Simulation summary

Au2SbTe [R3m] by DFT-r2SCAN → ⟨q_Bader⟩(Au) -0.30 e, ⟨q_Bader⟩(Sb) 0.58 e, ⟨q_Bader⟩(Te) 0.01 e
Al2Ba3Ge3 [Cmcm] by DFT-r2SCAN → ⟨q_Bader⟩(Ba) 1.16 e, ⟨q_Bader⟩(Al) 1.17 e, ⟨q_Bader⟩(Ge) -1.94 e
NaNpTiO6 [P-31c] by DFT-r2SCAN → ⟨q_Bader⟩(Na) 0.91 e, ⟨q_Bader⟩(Np) 2.91 e, ⟨q_Bader⟩(Ti) 2.30 e, ⟨q_Bader⟩(O) -1.02 e
In2Au5Ca [Immm] by DFT-r2SCAN → ⟨q_Bader⟩(Ca) 1.48 e, ⟨q_Bader⟩(Au) -0.61 e, ⟨q_Bader⟩(In) 0.79 e
OsRuLa2P2O2 [P-4m2] by DFT-r2SCAN → ⟨q_Bader⟩(La) 2.02 e, ⟨q_Bader⟩(Ru) -0.10 e, ⟨q_Bader⟩(Os) -0.26 e, ⟨q_Bader⟩(P) -0.49 e, ⟨q_Bader⟩(O) -1.35 e
Ag2IrMg4 [R-3m] by DFT-r2SCAN → ⟨q_Bader⟩(Mg) 1.52 e, ⟨q_Bader⟩(Ir) -2.52 e, ⟨q_Bader⟩(Ag) -1.79 e
C12H8N2O4S3 [P21212] by r2SCAN+rVV10 → ⟨q_Bader⟩(C) 0.03 e, ⟨q_Bader⟩(H) 0.10 e, ⟨q_Bader⟩(O) -0.50 e, ⟨q_Bader⟩(N) 0.31 e, ⟨q_Bader⟩(S) 0.09 e
Ti2CaO5 [Pmmn] by DFT-r2SCAN → ⟨q_Bader⟩(Ca) 1.64 e, ⟨q_Bader⟩(Ti) 2.26 e, ⟨q_Bader⟩(O) -1.23 e
Sc3SiSe2 [Immm] by DFT-r2SCAN → ⟨q_Bader⟩(Sc) 1.62 e, ⟨q_Bader⟩(Si) -1.96 e, ⟨q_Bader⟩(Se) -1.44 e
Pt12Mn3Si [P4/mmm] by DFT-r2SCAN → ⟨q_Bader⟩(Mn) 1.12 e, ⟨q_Bader⟩(Pt) -0.37 e, ⟨q_Bader⟩(Si) 1.01 e
Pd2RhSr6 [P21/c] by DFT-r2SCAN → ⟨q_Bader⟩(Sr) 1.05 e, ⟨q_Bader⟩(Rh) -2.19 e, ⟨q_Bader⟩(Pd) -2.06 e
ordered SrAuSb0.5P0.5 [P-6m2] by r2SCAN+rVV10 → ⟨q_Bader⟩(Sr) 1.47 e, ⟨q_Bader⟩(Au) -0.78 e, ⟨q_Bader⟩(Sb) -0.46 e, ⟨q_Bader⟩(P) -0.91 e
MgRuGa [Amm2] by DFT-r2SCAN → ⟨q_Bader⟩(Mg) 1.57 e, ⟨q_Bader⟩(Ru) -1.33 e, ⟨q_Bader⟩(Ga) -0.24 e
ordered Na0.5Li0.5ZnBr3 [C2/c] by r2SCAN+rVV10 → ⟨q_Bader⟩(Na) 0.87 e, ⟨q_Bader⟩(Li) 0.92 e, ⟨q_Bader⟩(Zn) 1.04 e, ⟨q_Bader⟩(Br) -0.65 e
FeP4O12 [C2/c] by r2SCAN+U → ⟨q_Bader⟩(Fe) 2.13 e, ⟨q_Bader⟩(P) 3.88 e, ⟨q_Bader⟩(O) -1.47 e
LuSrIO6 [P-31c] by DFT-r2SCAN → ⟨q_Bader⟩(Sr) 1.71 e, ⟨q_Bader⟩(Lu) 2.23 e, ⟨q_Bader⟩(I) 3.65 e, ⟨q_Bader⟩(O) -1.27 e